First-principles data

## alpha-aluminum oxide (R-3c), oxygen-lanthanum pair (O_i–La_Al), charge +1, spin 1/2, about C1 symmetry, nucleus: Al with 6 O at 1.77 to 1.96 Å, 1.78 Å from the atom with the most spin
r2SCAN on HSE06 geometries results
remark: the isotropic part lacks core polarization
²⁷Al isotropic hyperfine coupling constant: -14.6 MHz
axial part b of the aluminum-27 hyperfine interaction (A∥ = A_iso + 2b): 1.28 MHz

## wurtzite AlN (P63mc), Be on Al's site next to Si on Al's site, charge +1, spin 1/2, about Cs symmetry, nucleus: Al with 4 N at 1.87 to 1.90 Å, 1.89 Å from the atom with the most spin, mean of 2 alike
HSE results
remark: the isotropic part lacks core polarization
²⁷Al isotropic hyperfine coupling constant: -27.3 MHz
axial part b of the aluminum-27 hyperfine interaction (A∥ = A_iso + 2b): 1.02 MHz